According to r2SCAN+rVV10, hexagonal antiperovskite Ba3SbN (space group P63/mmc) has an average phonon frequency of the Ba atoms of 82 cm^-1, an average phonon frequency of the Sb atoms of 74 cm^-1 and an average phonon frequency of the N atoms of 306 cm^-1.

According to r2SCAN meta-GGA, orthorhombic Ta3N5 has an average phonon frequency of the Ta atoms of 165 cm^-1 and an average phonon frequency of the N atoms of 543 cm^-1.

According to r2SCAN+rVV10, HgGeTe (space group P3m1) has an average phonon frequency of the Hg atoms of 49 cm^-1, an average phonon frequency of the Ge atoms of 111 cm^-1 and an average phonon frequency of the Te atoms of 90 cm^-1.

According to r2SCAN meta-GGA, La2Zr2O7 (space group C2/m) has an average phonon frequency of the La atoms of 141 cm^-1, an average phonon frequency of the Zr atoms of 240 cm^-1 and an average phonon frequency of the O atoms of 377 cm^-1.

According to r2SCAN meta-GGA, Ca3UO6 (space group R-3) has an average phonon frequency of the Ca atoms of 231 cm^-1, an average phonon frequency of the U atoms of 168 cm^-1 and an average phonon frequency of the O atoms of 380 cm^-1.

According to r2SCAN+rVV10, SbSBr (space group Pnma) has an average phonon frequency of the Sb atoms of 103 cm^-1, an average phonon frequency of the S atoms of 244 cm^-1 and an average phonon frequency of the Br atoms of 91 cm^-1.

According to r2SCAN meta-GGA, MnCr2S4 (space group C2/m) has an average phonon frequency of the Mn atoms of 140 cm^-1, an average phonon frequency of the Cr atoms of 227 cm^-1 and an average phonon frequency of the S atoms of 264 cm^-1.

At the r2SCAN+U level, MnMoO3(SeO3)·H2O (space group P-1) shows an average phonon frequency of the Mn atoms of 174 cm^-1, an average phonon frequency of the Mo atoms of 277 cm^-1, an average phonon frequency of the H atoms of 1657 cm^-1, an average phonon frequency of the Se atoms of 252 cm^-1 and an average phonon frequency of the O atoms of 429 cm^-1.

According to r2SCAN meta-GGA, Ba3YIr2O9 (space group P6_3/mmc) has a mean phonon frequency of 292 cm^-1, a Debye temperature from the mean phonon frequency of 561 K, a width of the widest forbidden frequency range between phonon bands of 124 cm^-1, a vibrational energy at 0 K of 54.3 meV atom⁻¹ and a heat capacity per unit mass at constant volume and 298 K of 0.298 J g⁻¹ K⁻¹.

At the r2SCAN meta-GGA level, Ti3O3N2 (space group Cmcm) shows an average phonon frequency of the Ti atoms of 293 cm^-1, an average phonon frequency of the O atoms of 425 cm^-1 and an average phonon frequency of the N atoms of 555 cm^-1.

At the r2SCAN meta-GGA level, Na2Ge3P3 (space group C2/m) shows an average phonon frequency of the Na atoms of 127 cm^-1, an average phonon frequency of the Ge atoms of 179 cm^-1 and an average phonon frequency of the P atoms of 274 cm^-1.

According to r2SCAN meta-GGA, Cs2LuF5 (space group C2/m) has an average phonon frequency of the Cs atoms of 64 cm^-1, an average phonon frequency of the Lu atoms of 135 cm^-1 and an average phonon frequency of the F atoms of 230 cm^-1.

At the r2SCAN+U level, LiFePO4 (space group Cmcm) shows an average phonon frequency of the Li atoms of 363 cm^-1, an average phonon frequency of the Fe atoms of 201 cm^-1, an average phonon frequency of the P atoms of 643 cm^-1 and an average phonon frequency of the O atoms of 508 cm^-1.

At the r2SCAN meta-GGA level, Ni3Sn4 (space group C2/m) shows an average phonon frequency of the Ni atoms of 170 cm^-1 and an average phonon frequency of the Sn atoms of 123 cm^-1.

At the r2SCAN meta-GGA level, CaPd2As2 (space group I4/mmm) shows an average phonon frequency of the Ca atoms of 139 cm^-1, an average phonon frequency of the Pd atoms of 91 cm^-1 and an average phonon frequency of the As atoms of 160 cm^-1.

According to r2SCAN meta-GGA, NiScON (space group P4/mmm) has an average phonon frequency of the Ni atoms of 186 cm^-1, an average phonon frequency of the Sc atoms of 288 cm^-1, an average phonon frequency of the O atoms of 378 cm^-1 and an average phonon frequency of the N atoms of 501 cm^-1.

At the r2SCAN meta-GGA level, ZnMoN2 (space group P63mc) shows an average phonon frequency of the Zn atoms of 180 cm^-1, an average phonon frequency of the Mo atoms of 295 cm^-1 and an average phonon frequency of the N atoms of 572 cm^-1.

At the r2SCAN+rVV10 level, BaMgTe2 (space group Pnma) shows an average phonon frequency of the Ba atoms of 79 cm^-1, an average phonon frequency of the Mg atoms of 183 cm^-1 and an average phonon frequency of the Te atoms of 88 cm^-1.

At the r2SCAN+rVV10 level, ZrGeSeS3 (space group Cmc2_1) shows an average phonon frequency of the Zr atoms of 194 cm^-1, an average phonon frequency of the Ge atoms of 175 cm^-1, an average phonon frequency of the Se atoms of 154 cm^-1 and an average phonon frequency of the S atoms of 251 cm^-1.

According to r2SCAN meta-GGA, stannite-type Cu2CdSnSe4 has an average phonon frequency of the Cu atoms of 112 cm^-1, an average phonon frequency of the Cd atoms of 96 cm^-1, an average phonon frequency of the Sn atoms of 137 cm^-1 and an average phonon frequency of the Se atoms of 151 cm^-1.

At the r2SCAN+rVV10 level, InSbSe3 (space group Pnma) shows an average phonon frequency of the In atoms of 112 cm^-1, an average phonon frequency of the Sb atoms of 101 cm^-1 and an average phonon frequency of the Se atoms of 135 cm^-1.

According to r2SCAN meta-GGA, rock-salt YSe (space group Fm-3m) has an average phonon frequency of the Y atoms of 116 cm^-1 and an average phonon frequency of the Se atoms of 155 cm^-1.

According to r2SCAN+U, Na4CoTeO6 (space group P2/c) has an average phonon frequency of the Na atoms of 220 cm^-1, an average phonon frequency of the Co atoms of 199 cm^-1, an average phonon frequency of the Te atoms of 251 cm^-1 and an average phonon frequency of the O atoms of 432 cm^-1.

According to r2SCAN meta-GGA, Ba2Cu2AlF12 (space group P-1) has an average phonon frequency of the Ba atoms of 89 cm^-1, an average phonon frequency of the Cu atoms of 251 cm^-1, an average phonon frequency of the Al atoms of 444 cm^-1 and an average phonon frequency of the F atoms of 294 cm^-1.